Calculated properties

compound & space group & system & functional & remark & result \\
\hline
Na3VO8 & I-42m & - & r2SCAN+D3(BJ) & - & average ε∞ 3.056; long-wavelength index of refraction (isotropic average) 1.748 \\
Fr2 I6 In1 La1 & Fm-3m & - & r2SCAN meta-GGA & - & average ε∞ 3.753; long-wavelength index of refraction (isotropic average) 1.937; optical birefringence (extraordinary minus ordinary) 0.000 \\
La1 Li1 S8 Y4 & I-4 & - & DFT (PBEsol) & - & average ε∞ 8.473; long-wavelength index of refraction (isotropic average) 2.911; optical birefringence (extraordinary minus ordinary) -0.003 \\
Al1 B2 Ga1 In1 N5 & Cm & (001) plane strained biaxially by -2.4% & r2SCAN+D3(BJ) & - & average ε∞ 5.460; long-wavelength index of refraction (isotropic average) 2.337 \\
Ca1 Ga2 S2 Te2 & C2 & - & AK13 & - & average ε∞ 5.144; long-wavelength index of refraction (isotropic average) 2.268 \\
Pd1 Pt1 Rb4 Se4 & C2/m & - & r2SCAN meta-GGA & - & average ε∞ 5.521; long-wavelength index of refraction (isotropic average) 2.350 \\
Ba1 La2 S4 & Fd-3m & - & r2SCAN+D4 & - & average ε∞ 4.471; long-wavelength index of refraction (isotropic average) 2.114; optical birefringence (extraordinary minus ordinary) 0.000 \\
Al1 As1 In2 P2 & P3m1 & - & DFT (PBEsol) & doubtful & average ε∞ 10.97; long-wavelength index of refraction (isotropic average) 3.313 \\
BiSbIn2O6 & Pmn21 & - & HLE16 & - & average ε∞ 4.955; long-wavelength index of refraction (isotropic average) 2.226 \\
Bi1 Cs1 F4 & P4/mmm & - & DFT (PBEsol) & - & average ε∞ 2.912; long-wavelength index of refraction (isotropic average) 1.707; optical birefringence (extraordinary minus ordinary) -0.085 \\
As2 Cs1 Mg4 P1 & P4/mmm & (100) plane strained biaxially by -1% & DFT (PBEsol) & doubtful & average ε∞ 7.521; long-wavelength index of refraction (isotropic average) 2.742 \\
LiScAuIn & F-43m & - & DFT (PBEsol) & doubtful & average ε∞ 21.19; long-wavelength index of refraction (isotropic average) 4.604 \\